First-principles data

Within r²SCAN, Bi2WO6 (space group Aea2) (remark: signs depend on the cell's orientation) is found to have a d33 (SHG) of -8.57 pm/V, a d31 (SHG) of -6.32 pm/V and a d32 (SHG) of -4.28 pm/V.